Calculated properties

- tetragonal VCu₂Ni [I4̄m2, No. 119]: SevenNet-l3i5 (machine-learned potential) (remark: doubtful: the cell and its end members may not have kept one structure) energy of mixing from VNi3 and VCu3 in the I4/mmm structure -13.84 meV/atom